r2SCAN run on Zr3InN (space group C2/m) finished: mean atoms-in-molecules (AIM) basin volume for Zr = 18.2 Å³, mean atoms-in-molecules (AIM) basin volume for In = 27.8 Å³, mean atoms-in-molecules (AIM) basin volume for N = 12.1 Å³
r2SCAN run on Mg5Cu (space group P4/mmm) finished: mean atoms-in-molecules (AIM) basin volume for Mg = 17.7 Å³, mean atoms-in-molecules (AIM) basin volume for Cu = 32.2 Å³
r2SCAN+rVV10 run on monoclinic CdHg2K2Se4 (space group C2/m) finished: mean atoms-in-molecules (AIM) basin volume for K = 21.7 Å³, mean atoms-in-molecules (AIM) basin volume for Hg = 24.3 Å³, mean atoms-in-molecules (AIM) basin volume for Cd = 19.3 Å³, mean atoms-in-molecules (AIM) basin volume for Se = 34.6 Å³
r2SCAN+rVV10 run on triclinic Cl4Hg2InTl (space group P1) finished: mean atoms-in-molecules (AIM) basin volume for Tl = 30.1 Å³, mean atoms-in-molecules (AIM) basin volume for Hg = 34.2 Å³, mean atoms-in-molecules (AIM) basin volume for In = 16.1 Å³, mean atoms-in-molecules (AIM) basin volume for Cl = 30.0 Å³
r2SCAN run on orthorhombic HfIn2Pd3 (space group Cmmm) finished: mean atoms-in-molecules (AIM) basin volume for Hf = 13.0 Å³, mean atoms-in-molecules (AIM) basin volume for Pd = 19.5 Å³, mean atoms-in-molecules (AIM) basin volume for In = 17.6 Å³
r2SCAN+rVV10 run on rhombohedral Cl6RbTa (space group R-3m) finished: mean atoms-in-molecules (AIM) basin volume for Rb = 27.7 Å³, mean atoms-in-molecules (AIM) basin volume for Ta = 10.7 Å³, mean atoms-in-molecules (AIM) basin volume for Cl = 30.7 Å³
r2SCAN run on orthorhombic CsO4Rh2 (space group Pmmn) finished: mean atoms-in-molecules (AIM) basin volume for Cs = 35.9 Å³, mean atoms-in-molecules (AIM) basin volume for Rh = 11.9 Å³, mean atoms-in-molecules (AIM) basin volume for O = 12.7 Å³
r2SCAN+U run on monoclinic Ba2F8V (space group C2/m) finished: mean atoms-in-molecules (AIM) basin volume for Ba = 24.2 Å³, mean atoms-in-molecules (AIM) basin volume for V = 6.3 Å³, mean atoms-in-molecules (AIM) basin volume for F = 14.4 Å³
r2SCAN run on Co2PdPt9 (space group P4/mmm) finished: mean atoms-in-molecules (AIM) basin volume for Co = 9.7 Å³, mean atoms-in-molecules (AIM) basin volume for Pd = 13.6 Å³, mean atoms-in-molecules (AIM) basin volume for Pt = 16.0 Å³
r2SCAN+rVV10 run on K2PbThTe4 (space group P2/m) finished: mean atoms-in-molecules (AIM) basin volume for K = 22.7 Å³, mean atoms-in-molecules (AIM) basin volume for Pb = 27.7 Å³, mean atoms-in-molecules (AIM) basin volume for Th = 24.4 Å³, mean atoms-in-molecules (AIM) basin volume for Te = 50.7 Å³
r2SCAN run on Hf2Ru5SiB2 (space group P4/mbm) finished: mean atoms-in-molecules (AIM) basin volume for Hf = 11.9 Å³, mean atoms-in-molecules (AIM) basin volume for Ru = 15.7 Å³, mean atoms-in-molecules (AIM) basin volume for Si = 11.7 Å³, mean atoms-in-molecules (AIM) basin volume for B = 7.6 Å³
r2SCAN+rVV10 run on C11H7ClFN3O (space group P-1) finished: mean atoms-in-molecules (AIM) basin volume for C = 9.5 Å³, mean atoms-in-molecules (AIM) basin volume for H = 5.2 Å³, mean atoms-in-molecules (AIM) basin volume for O = 17.2 Å³, mean atoms-in-molecules (AIM) basin volume for N = 13.1 Å³, mean atoms-in-molecules (AIM) basin volume for Cl = 29.1 Å³, mean atoms-in-molecules (AIM) basin volume for F = 16.9 Å³
r2SCAN run on trigonal As2Pd3Y (space group P-3m1) finished: mean atoms-in-molecules (AIM) basin volume for Y = 15.1 Å³, mean atoms-in-molecules (AIM) basin volume for Pd = 16.9 Å³, mean atoms-in-molecules (AIM) basin volume for As = 19.6 Å³
r2SCAN+rVV10 run on tetragonal AgBa2I2S2 (space group I4/mmm) finished: mean atoms-in-molecules (AIM) basin volume for Ag = 17.4 Å³, mean atoms-in-molecules (AIM) basin volume for Ba = 27.4 Å³, mean atoms-in-molecules (AIM) basin volume for S = 25.8 Å³, mean atoms-in-molecules (AIM) basin volume for I = 48.5 Å³
r2SCAN+U run on triclinic Fe5O24P6W (space group P1) finished: mean atoms-in-molecules (AIM) basin volume for Fe = 8.9 Å³, mean atoms-in-molecules (AIM) basin volume for W = 9.7 Å³, mean atoms-in-molecules (AIM) basin volume for P = 2.8 Å³, mean atoms-in-molecules (AIM) basin volume for O = 15.3 Å³
r2SCAN run on monoclinic AlNi4Si2 (space group P21/m) finished: mean atoms-in-molecules (AIM) basin volume for Ni = 12.9 Å³, mean atoms-in-molecules (AIM) basin volume for Al = 5.8 Å³, mean atoms-in-molecules (AIM) basin volume for Si = 11.4 Å³
r2SCAN run on orthorhombic O7Tl2U2 (space group Imma) finished: mean atoms-in-molecules (AIM) basin volume for Tl = 28.8 Å³, mean atoms-in-molecules (AIM) basin volume for U = 14.5 Å³, mean atoms-in-molecules (AIM) basin volume for O = 15.3 Å³
r2SCAN run on tetragonal Ag2MgY3 (space group P4/mmm) finished: mean atoms-in-molecules (AIM) basin volume for Y = 19.3 Å³, mean atoms-in-molecules (AIM) basin volume for Mg = 28.5 Å³, mean atoms-in-molecules (AIM) basin volume for Ag = 32.3 Å³
r2SCAN run on cubic GeNa8P4 (space group Fd-3m) finished: mean atoms-in-molecules (AIM) basin volume for Na = 10.9 Å³, mean atoms-in-molecules (AIM) basin volume for Ge = 16.4 Å³, mean atoms-in-molecules (AIM) basin volume for P = 47.9 Å³
r2SCAN run on RbHg2O2 (space group P-1) finished: mean atoms-in-molecules (AIM) basin volume for Rb = 27.5 Å³, mean atoms-in-molecules (AIM) basin volume for Hg = 25.7 Å³, mean atoms-in-molecules (AIM) basin volume for O = 16.9 Å³
r2SCAN run on TaPd12Au3 (space group P4/mmm) finished: mean atoms-in-molecules (AIM) basin volume for Ta = 12.6 Å³, mean atoms-in-molecules (AIM) basin volume for Pd = 15.2 Å³, mean atoms-in-molecules (AIM) basin volume for Au = 17.4 Å³
r2SCAN run on tetragonal Al5LaSc4 (space group P4/mmm) finished: mean atoms-in-molecules (AIM) basin volume for La = 24.4 Å³, mean atoms-in-molecules (AIM) basin volume for Sc = 12.8 Å³, mean atoms-in-molecules (AIM) basin volume for Al = 26.4 Å³
r2SCAN+rVV10 run on Ca4La2Sb3O2 (space group I4/mmm) finished: mean atoms-in-molecules (AIM) basin volume for Ca = 13.8 Å³, mean atoms-in-molecules (AIM) basin volume for La = 24.8 Å³, mean atoms-in-molecules (AIM) basin volume for Sb = 48.5 Å³, mean atoms-in-molecules (AIM) basin volume for O = 16.8 Å³
r2SCAN run on monoclinic GaO6PaSr2 (space group P21/c) finished: mean atoms-in-molecules (AIM) basin volume for Sr = 16.4 Å³, mean atoms-in-molecules (AIM) basin volume for Ga = 7.1 Å³, mean atoms-in-molecules (AIM) basin volume for Pa = 15.1 Å³, mean atoms-in-molecules (AIM) basin volume for O = 13.8 Å³
r2SCAN run on monoclinic GeSe5Y6 (space group C2/m) finished: mean atoms-in-molecules (AIM) basin volume for Y = 16.2 Å³, mean atoms-in-molecules (AIM) basin volume for Ge = 34.0 Å³, mean atoms-in-molecules (AIM) basin volume for Se = 32.1 Å³
r2SCAN run on monoclinic Ge2Pt5 (space group C2/c) finished: mean atoms-in-molecules (AIM) basin volume for Pt = 17.8 Å³, mean atoms-in-molecules (AIM) basin volume for Ge = 12.1 Å³
r2SCAN+rVV10 run on rhombohedral AgBa2Cu (space group R3m) finished: mean atoms-in-molecules (AIM) basin volume for Ba = 47.6 Å³, mean atoms-in-molecules (AIM) basin volume for Cu = 25.5 Å³, mean atoms-in-molecules (AIM) basin volume for Ag = 30.9 Å³
r2SCAN run on orthorhombic AgGaO2 (space group Pna21) finished: mean atoms-in-molecules (AIM) basin volume for Ag = 19.2 Å³, mean atoms-in-molecules (AIM) basin volume for Ga = 8.6 Å³, mean atoms-in-molecules (AIM) basin volume for O = 13.4 Å³
r2SCAN run on ScTi2In (space group Ama2) finished: mean atoms-in-molecules (AIM) basin volume for Sc = 13.1 Å³, mean atoms-in-molecules (AIM) basin volume for Ti = 17.7 Å³, mean atoms-in-molecules (AIM) basin volume for In = 32.0 Å³
r2SCAN+rVV10 run on triclinic CH6Cl3PZn (space group P1) finished: mean atoms-in-molecules (AIM) basin volume for Zn = 12.1 Å³, mean atoms-in-molecules (AIM) basin volume for C = 13.4 Å³, mean atoms-in-molecules (AIM) basin volume for P = 8.2 Å³, mean atoms-in-molecules (AIM) basin volume for H = 7.4 Å³, mean atoms-in-molecules (AIM) basin volume for Cl = 31.8 Å³
r2SCAN run on LaYCu3 (space group Cmcm) finished: mean atoms-in-molecules (AIM) basin volume for La = 22.5 Å³, mean atoms-in-molecules (AIM) basin volume for Y = 18.2 Å³, mean atoms-in-molecules (AIM) basin volume for Cu = 21.5 Å³
r2SCAN run on orthorhombic Ru2Y2Zn (space group Immm) finished: mean atoms-in-molecules (AIM) basin volume for Y = 15.9 Å³, mean atoms-in-molecules (AIM) basin volume for Ru = 25.0 Å³, mean atoms-in-molecules (AIM) basin volume for Zn = 17.9 Å³